Simulation summary

SrLa₂SnO₆ in R32 by DFT (PBE) -> volume 18.2 Å³/atom